DFT results

hcp cobalt, iridium on a lattice site (Ir_Co) by RPBE → local magnetic moment on the solute atom 0.5 μ_B, ΔM_tot (defective minus pristine cell) -1.1 μ_B